O7 P2 V1 (space group No. 1), N_O center (site 2 of 4), 1/28 substitution by HSE06 hybrid DFT → a 4.360 Å, unit-cell parameter b 15.54 Å, unit-cell parameter c 8.077 Å, average nearest-neighbor distance at the doped site 1.555 Å, volumetric strain based on volume per atom -0.189 %
MgVO₃ (magnesium vanadium oxide) (space group No. 63), Ca_Mg center, 1/6 substitution by r2SCAN meta-GGA → total magnetization of the cell 6 μ_B, largest on-site spin moment 0.805 μ_B